First-principles data

formula & case & theory & remark & result \\
\hline
formation of HfI3 and HI from HfI4 and a free H atom via gas-phase abstraction & - & transition-state theory with Eckart tunneling on ωB97M-V//ωB97X-D3(BJ) & not checked against measurements; a lower saddle may exist; part of the path wasn't followed, so the barrier may be higher; strong spin-orbit coupling is left out & log10 k at 100 °C (high-pressure limit, k in cm³ molecule⁻¹ s⁻¹) -15.1; log10 k at 200 °C (high-pressure limit, k in cm³ molecule⁻¹ s⁻¹) -13.8; log10 k at 300 °C (high-pressure limit, k in cm³ molecule⁻¹ s⁻¹) -13.0; log10 k at 400 °C (high-pressure limit, k in cm³ molecule⁻¹ s⁻¹) -12.4 \\
gas-phase oxidative addition WCp2 + HCl → WHCp2Cl & - & transition-state theory with Eckart tunneling on PBE0-D3(BJ)//ωB97X-D3(BJ) & the same calculation in ωB97M-V missed its lab check on rates; needs a change of spin, so may be far slower; overstated, as the saddle lies below the reactants; may be far slower at low pressure; strong spin-orbit coupling is left out & log10 of the triplet-channel high-pressure limiting rate coefficient in cm³ molecule⁻¹ s⁻¹ at 100 °C -10.2; log10 of the triplet-channel high-pressure limiting rate coefficient in cm³ molecule⁻¹ s⁻¹ at 200 °C -10.8; log10 of the triplet-channel high-pressure limiting rate coefficient in cm³ molecule⁻¹ s⁻¹ at 300 °C -11.2; log10 of the triplet-channel high-pressure limiting rate coefficient in cm³ molecule⁻¹ s⁻¹ at 400 °C -11.4 \\
gas-phase reaction Mo(CO)5 + Si(NH2)4 → MoH(NHSi(NH2)3)(CO)5 & second reactant: a molecular model of an amino group; surface modeled: silicon nitride & transition-state theory with Eckart tunneling on PBE0-D3(BJ)//ωB97X-D3(BJ) & not checked against measurements; the pair has a much lower bound form, so the molecule may stay on the site instead & log10 k at 100 °C (high-pressure limit, k in cm³ molecule⁻¹ s⁻¹) -28.1; log10 k at 200 °C (high-pressure limit, k in cm³ molecule⁻¹ s⁻¹) -25.3; log10 k at 300 °C (high-pressure limit, k in cm³ molecule⁻¹ s⁻¹) -23.4; log10 k at 400 °C (high-pressure limit, k in cm³ molecule⁻¹ s⁻¹) -22.1 \\
gas-phase reaction HfCp2Cl2 + SiH(NH2)3 → HfHCpCl2 + Si(NH2)3(cyclo[CHCHCHCHCH]) & second reactant: a molecular model of a hydride on nitride; surface modeled: silicon nitride & transition-state theory with Eckart tunneling on ωB97M-V//ωB97X-D3(BJ) & not checked against measurements & log10 k at 100 °C (high-pressure limit, k in cm³ molecule⁻¹ s⁻¹) -40.1; log10 k at 200 °C (high-pressure limit, k in cm³ molecule⁻¹ s⁻¹) -35.0; log10 k at 300 °C (high-pressure limit, k in cm³ molecule⁻¹ s⁻¹) -31.7; log10 k at 400 °C (high-pressure limit, k in cm³ molecule⁻¹ s⁻¹) -29.3 \\
the gas-phase abstraction WF6 + SiH3 → WF5 + SiH3F & - & transition-state theory with Eckart tunneling on CCSD(T)//ωB97X-D3(BJ) & not checked against measurements; strong spin-orbit coupling is left out; its basis overbinds saddles with such heavy atoms, so the barrier is probably too low & log10 k at 100 °C (high-pressure limit, k in cm³ molecule⁻¹ s⁻¹) -17.9; log10 k at 200 °C (high-pressure limit, k in cm³ molecule⁻¹ s⁻¹) -16.7; log10 k at 300 °C (high-pressure limit, k in cm³ molecule⁻¹ s⁻¹) -16.0; log10 k at 400 °C (high-pressure limit, k in cm³ molecule⁻¹ s⁻¹) -15.4 \\
the gas-phase silylation Mo((CH3)3CN)2(N(CH3)2)2 + Si2H6 → Mo((CH3)3CN)2(N(CH3)2)(SiH3) + SiH3N(CH3)2 & - & transition-state theory with Eckart tunneling on r²SCAN-D4//ωB97X-D3(BJ) & not checked against measurements & log10 k at 100 °C (high-pressure limit, k in cm³ molecule⁻¹ s⁻¹) -28.0; log10 k at 200 °C (high-pressure limit, k in cm³ molecule⁻¹ s⁻¹) -25.7; log10 k at 300 °C (high-pressure limit, k in cm³ molecule⁻¹ s⁻¹) -24.2; log10 k at 400 °C (high-pressure limit, k in cm³ molecule⁻¹ s⁻¹) -23.0 \\
the gas-phase ligand exchange SnCl4 + BH3 → SnHCl3 + BH2Cl & - & transition-state theory with Eckart tunneling on PBE0-D3(BJ)//ωB97X-D3(BJ) & not checked against measurements; overstated, as the saddle lies below the reactants & log10 k at 100 °C (high-pressure limit, k in cm³ molecule⁻¹ s⁻¹) -11.5; log10 k at 200 °C (high-pressure limit, k in cm³ molecule⁻¹ s⁻¹) -11.8; log10 k at 300 °C (high-pressure limit, k in cm³ molecule⁻¹ s⁻¹) -11.9; log10 k at 400 °C (high-pressure limit, k in cm³ molecule⁻¹ s⁻¹) -11.9 \\
gas-phase reaction Al(CH3CH(CH3)O)(CH3)2 + cyclo[OSiH2OSiH2OSiH2OSiH2] → Al(OSiH2OSiH2OSiH2OSiH2OCH(CH3)2)(CH3)2 & second reactant: a molecular model of a siloxane ring of four Si; surface modeled: silica & transition-state theory with Eckart tunneling on PW6B95-D3(BJ)//ωB97X-D3(BJ) & not checked against measurements; overstated, as the saddle lies below the reactants & log10 k at 100 °C (high-pressure limit, k in cm³ molecule⁻¹ s⁻¹) -9.6; log10 k at 200 °C (high-pressure limit, k in cm³ molecule⁻¹ s⁻¹) -9.6; log10 k at 300 °C (high-pressure limit, k in cm³ molecule⁻¹ s⁻¹) -10.0; log10 k at 400 °C (high-pressure limit, k in cm³ molecule⁻¹ s⁻¹) -10.9 \\
the gas-phase abstraction NiCl2 + CH3 → NiCl + CH3Cl & - & transition-state theory with Eckart tunneling on PBE0-D3(BJ)//ωB97X-D3(BJ) & not checked against measurements; overstated, as the saddle lies below the reactants & log10 k at 100 °C (high-pressure limit, k in cm³ molecule⁻¹ s⁻¹) -10.8; log10 k at 200 °C (high-pressure limit, k in cm³ molecule⁻¹ s⁻¹) -10.5; log10 k at 300 °C (high-pressure limit, k in cm³ molecule⁻¹ s⁻¹) -10.5; log10 k at 400 °C (high-pressure limit, k in cm³ molecule⁻¹ s⁻¹) -10.6 \\
the gas-phase reaction Al(CH3CH(CH3)O)(CH3)2 + Si(OCH3)(OSiH3)3 → Al(OSi(OSiH3)3)(CH3CH(CH3)O)(CH3) + C2H6 & second reactant: a molecular model of a methoxy group; surface modeled: silica & transition-state theory with Eckart tunneling on PBE0-D3(BJ)//ωB97X-D3(BJ) & not checked against measurements & log10 k at 100 °C (high-pressure limit, k in cm³ molecule⁻¹ s⁻¹) -40.7; log10 k at 200 °C (high-pressure limit, k in cm³ molecule⁻¹ s⁻¹) -36.1; log10 k at 300 °C (high-pressure limit, k in cm³ molecule⁻¹ s⁻¹) -32.9; log10 k at 400 °C (high-pressure limit, k in cm³ molecule⁻¹ s⁻¹) -30.7 \\
gas-phase reaction In(CH3)3 + CH3OH → In(CH3O)(CH3)2 + CH4 & - & transition-state theory with Eckart tunneling on ωB97M-V//ωB97X-D3(BJ) & this method missed its lab check on rates & log10 k at 100 °C (high-pressure limit, k in cm³ molecule⁻¹ s⁻¹) -19.0; log10 k at 200 °C (high-pressure limit, k in cm³ molecule⁻¹ s⁻¹) -18.1; log10 k at 300 °C (high-pressure limit, k in cm³ molecule⁻¹ s⁻¹) -17.5; log10 k at 400 °C (high-pressure limit, k in cm³ molecule⁻¹ s⁻¹) -16.9 \\
silylation channel of the gas-phase SiH2Cl2 + SiH4 reaction leading to SiH3SiH2Cl + HCl & - & transition-state theory with Eckart tunneling on ωB97M-V//ωB97X-D3(BJ) & not checked against measurements & log10 k at 100 °C (high-pressure limit, k in cm³ molecule⁻¹ s⁻¹) -46.3; log10 k at 200 °C (high-pressure limit, k in cm³ molecule⁻¹ s⁻¹) -39.2; log10 k at 300 °C (high-pressure limit, k in cm³ molecule⁻¹ s⁻¹) -34.4; log10 k at 400 °C (high-pressure limit, k in cm³ molecule⁻¹ s⁻¹) -31.1 \\
homogeneous gas reaction of RhCl(PF3) with N2O yielding RhOCl(PF3) and N2 by transfer of an oxygen atom & - & transition-state theory with Eckart tunneling on ωB97M-V//ωB97X-D3(BJ) & this method missed its lab check on rates & log10 k at 100 °C (high-pressure limit, k in cm³ molecule⁻¹ s⁻¹) -24.3; log10 k at 200 °C (high-pressure limit, k in cm³ molecule⁻¹ s⁻¹) -22.0; log10 k at 300 °C (high-pressure limit, k in cm³ molecule⁻¹ s⁻¹) -20.4; log10 k at 400 °C (high-pressure limit, k in cm³ molecule⁻¹ s⁻¹) -19.3 \\
ligand redistribution MoO2F2(g) + SiH2Cl2(g) → MoH(O)2F(g) + SiHCl2F(g) & - & transition-state theory with Eckart tunneling on CCSD(T)//ωB97X-D3(BJ) & not checked against measurements; its basis overbinds saddles with such heavy atoms, so the barrier is probably too low & log10 k at 100 °C (high-pressure limit, k in cm³ molecule⁻¹ s⁻¹) -23.7; log10 k at 200 °C (high-pressure limit, k in cm³ molecule⁻¹ s⁻¹) -21.9; log10 k at 300 °C (high-pressure limit, k in cm³ molecule⁻¹ s⁻¹) -20.7; log10 k at 400 °C (high-pressure limit, k in cm³ molecule⁻¹ s⁻¹) -19.8 \\
the gas-phase reaction MoCp2 + Si(NH2)4 → MoH(NHSi(NH2)3)Cp2 & second reactant: a molecular model of an amino group; surface modeled: silicon nitride & transition-state theory with Eckart tunneling on PBE0-D3(BJ)//ωB97X-D3(BJ) & not checked against measurements; needs a change of spin, so may be far slower & log10 of the singlet-channel high-pressure limiting rate coefficient in cm³ molecule⁻¹ s⁻¹ at 100 °C -23.0; log10 of the singlet-channel high-pressure limiting rate coefficient in cm³ molecule⁻¹ s⁻¹ at 200 °C -21.5; log10 of the singlet-channel high-pressure limiting rate coefficient in cm³ molecule⁻¹ s⁻¹ at 300 °C -20.5; log10 of the singlet-channel high-pressure limiting rate coefficient in cm³ molecule⁻¹ s⁻¹ at 400 °C -19.8 \\
the gas-phase protolysis MoOCl4 + HN(CH3)2 → MoO(N(CH3)2)Cl3 + HCl & - & transition-state theory with Eckart tunneling on CCSD(T)//ωB97X-D3(BJ) & the same calculation in ωB97M-V missed its lab check on rates; its basis overbinds saddles with such heavy atoms, so the barrier is probably too low & log10 k at 100 °C (high-pressure limit, k in cm³ molecule⁻¹ s⁻¹) -17.4; log10 k at 200 °C (high-pressure limit, k in cm³ molecule⁻¹ s⁻¹) -16.9; log10 k at 300 °C (high-pressure limit, k in cm³ molecule⁻¹ s⁻¹) -16.4; log10 k at 400 °C (high-pressure limit, k in cm³ molecule⁻¹ s⁻¹) -16.1 \\
gas-phase abstraction pathway from GaF3 + SiH3 to GaF2 + SiH3F & - & transition-state theory with Eckart tunneling on PW6B95-D3(BJ)//ωB97X-D3(BJ) & overstated, as the saddle lies below the reactants & log10 k at 100 °C (high-pressure limit, k in cm³ molecule⁻¹ s⁻¹) -9.4; log10 k at 200 °C (high-pressure limit, k in cm³ molecule⁻¹ s⁻¹) -9.4; log10 k at 300 °C (high-pressure limit, k in cm³ molecule⁻¹ s⁻¹) -9.5; log10 k at 400 °C (high-pressure limit, k in cm³ molecule⁻¹ s⁻¹) -9.8 \\
gas-phase reaction Si(CH3)2(N(CH3)2)2 + SiH3NHSiH3 → Si(CH3)2(N(CH3)2)(N(SiH3)2) + HN(CH3)2 & second reactant: a molecular model of an imide bridge; surface modeled: silicon nitride & transition-state theory with Eckart tunneling on PBE0-D3(BJ)//ωB97X-D3(BJ) & not checked against measurements & log10 k at 100 °C (high-pressure limit, k in cm³ molecule⁻¹ s⁻¹) -32.0; log10 k at 200 °C (high-pressure limit, k in cm³ molecule⁻¹ s⁻¹) -28.8; log10 k at 300 °C (high-pressure limit, k in cm³ molecule⁻¹ s⁻¹) -26.7; log10 k at 400 °C (high-pressure limit, k in cm³ molecule⁻¹ s⁻¹) -25.1 \\
gas-phase protolysis IrCp(CO)2 + HCl → IrCl(CO)2 + CpH & - & transition-state theory with Eckart tunneling on CCSD(T)//ωB97X-D3(BJ) & the same calculation in ωB97M-V missed its lab check on rates; a lower saddle may exist; its basis overbinds saddles with such heavy atoms, so the barrier is probably too low & log10 k at 100 °C (high-pressure limit, k in cm³ molecule⁻¹ s⁻¹) -33.7; log10 k at 200 °C (high-pressure limit, k in cm³ molecule⁻¹ s⁻¹) -29.5; log10 k at 300 °C (high-pressure limit, k in cm³ molecule⁻¹ s⁻¹) -26.7; log10 k at 400 °C (high-pressure limit, k in cm³ molecule⁻¹ s⁻¹) -24.7 \\
the gas-phase protolysis Ru(EtCp)2 + HCOOH → Ru(EtCp)(HCOO) + EtCpH & EtCpH: 1-ethylcyclopentadiene & transition-state theory with Eckart tunneling on PW6B95-D3(BJ)//ωB97X-D3(BJ) & the same calculation in ωB97M-V missed its lab check on rates & log10 k at 100 °C (high-pressure limit, k in cm³ molecule⁻¹ s⁻¹) -38.1; log10 k at 200 °C (high-pressure limit, k in cm³ molecule⁻¹ s⁻¹) -33.1; log10 k at 300 °C (high-pressure limit, k in cm³ molecule⁻¹ s⁻¹) -29.9; log10 k at 400 °C (high-pressure limit, k in cm³ molecule⁻¹ s⁻¹) -27.6 \\
gas-phase reaction MoF6 + H2O2 → Mo(OOH)F5 + HF & - & transition-state theory with Eckart tunneling on r²SCAN-D4//ωB97X-D3(BJ) & the same calculation in ωB97M-V missed its lab check on rates & log10 k at 100 °C (high-pressure limit, k in cm³ molecule⁻¹ s⁻¹) -19.1; log10 k at 200 °C (high-pressure limit, k in cm³ molecule⁻¹ s⁻¹) -18.1; log10 k at 300 °C (high-pressure limit, k in cm³ molecule⁻¹ s⁻¹) -17.3; log10 k at 400 °C (high-pressure limit, k in cm³ molecule⁻¹ s⁻¹) -16.8 \\
the gas-phase protolysis Al(C2H5)3 + N2H4 → Al(NH2NH)(C2H5)2 + C2H6 & - & transition-state theory with Eckart tunneling on ωB97M-V//ωB97X-D3(BJ) & this method missed its lab check on rates & log10 k at 100 °C (high-pressure limit, k in cm³ molecule⁻¹ s⁻¹) -16.6; log10 k at 200 °C (high-pressure limit, k in cm³ molecule⁻¹ s⁻¹) -16.2; log10 k at 300 °C (high-pressure limit, k in cm³ molecule⁻¹ s⁻¹) -15.9; log10 k at 400 °C (high-pressure limit, k in cm³ molecule⁻¹ s⁻¹) -15.6 \\
gas-phase oxidative addition Pt(CH3)2(cod) + HI → PtH(CH3)2(cod)I & cod: 1,5-cyclooctadiene & transition-state theory with Eckart tunneling on ωB97M-V//ωB97X-D3(BJ) & this method missed its lab check on rates; may be far slower at low pressure & log10 k at 100 °C (high-pressure limit, k in cm³ molecule⁻¹ s⁻¹) -21.3; log10 k at 200 °C (high-pressure limit, k in cm³ molecule⁻¹ s⁻¹) -19.8; log10 k at 300 °C (high-pressure limit, k in cm³ molecule⁻¹ s⁻¹) -18.8; log10 k at 400 °C (high-pressure limit, k in cm³ molecule⁻¹ s⁻¹) -18.1 \\
gas-phase reaction Si(CH3)2(N(CH3)2)2 + HOSiH2OSiH2OH → Si(CH3)2(N(CH3)2)(OSiH2OSiH2OH) + HN(CH3)2 & path: proton relay through the neighboring OH; second reactant: a molecular model of a pair of neighbouring silanols; surface modeled: silica & transition-state theory with Eckart tunneling on PBE0-D3(BJ)//ωB97X-D3(BJ) & not checked against measurements; the direct proton transfer may be lower; a far lower saddle may exist & log10 k at 100 °C (high-pressure limit, k in cm³ molecule⁻¹ s⁻¹) -28.3; log10 k at 200 °C (high-pressure limit, k in cm³ molecule⁻¹ s⁻¹) -26.4; log10 k at 300 °C (high-pressure limit, k in cm³ molecule⁻¹ s⁻¹) -25.1; log10 k at 400 °C (high-pressure limit, k in cm³ molecule⁻¹ s⁻¹) -24.2 \\